The reaction Ta-N + H2 → Ta-H + H-N of one molecule with one Ta-N bond in amorphous Ta3N5 (at one 2.2 Å bond picked for a low transition state and for a low product, with the attacked Ta bonded to 6 N, and the leaving N to 3 Ta at angles of 94° and 172° to the bond) was studied in r²SCAN+rVV10 (remark: a learned potential made the glass; other bonds change too; the attacked bond doesn't fully break), where its change in zero-point energy on reaction (from the free molecule and the empty glass) equals 0.26 eV.